DFT results

| crystal | symmetry | theory | E_f [eV atom⁻¹] | measured |
|---|---|---|---|---|
| Ga17Sn6SbO40 | P1 | r2SCANh | -1.94 | - |
| LiPt3 | I4/mmm | r²SCAN | -0.34 | - |
| Ga3AlTe4 | P3m1 | r2SCAN+rVV10 | -0.42 | - |
| Ir2SnSb2 | P63/mmc | r²SCAN | -0.21 | - |
| Ba2ScMoO6 | I4/mmm | r2SCAN+U | -3.12 | - |
| Cs2Ca6Au2PbSb3 | P4mm | r2SCAN+rVV10 | -0.88 | - |
| Sc3SbTe3 | P2/m | r2SCAN+rVV10 | -1.32 | - |
| SrAl2O4 | Pnma | r²SCAN | -3.17 | SrAl2O4 (SOL-A): formation enthalpy = -559.4 kcal/mol (298 K) |
| OsIrSiP7 | P21 | r²SCAN | -0.52 | - |
| Zn4Sb2O9 | P-3c1 | r²SCAN | -1.58 | - |
| CuAlCl4 | Pbca | HSE06+D3 | -1.37 | - |
| MgZn5O6 | P31m | HSE | -1.74 | - |
| anti-CdCl2-type cesium monoxide | R-3m | r2SCAN+rVV10 | -1.20 | formation enthalpy = -346 kJ/mol (hexagonal, 298 K) |
| half-Heusler HfRhAs | - | r²SCAN | -1.09 | - |
| Be3Al2Ge3As8 | I-43m | GGA-PBEsol | -0.18 | - |
| Ba2CuWO6 | I4/mmm | r²SCAN | -2.50 | - |
| Hf6IrGa2 | I4/mcm | r²SCAN | -0.53 | - |
| YAl3C3 | Pnma | r2SCAN+rVV10 | -0.45 | - |
| GdBiTaV5O18 | P1 | r²SCAN | -2.59 | - |
| RbLa4As2Te3 | R3m | r²SCAN | -1.80 | - |
| Ti6Al4N3 | R-3m | r²SCAN | -1.17 | - |
| Cs7SbTe2 | Cmc21 | r2SCAN+rVV10 | -0.89 | - |
| LiV4O10 | C2/m | r²SCAN | -2.51 | - |
| RbK6Li5Ba5Zn6GeF36 | Cm | r²SCAN | -3.19 | - |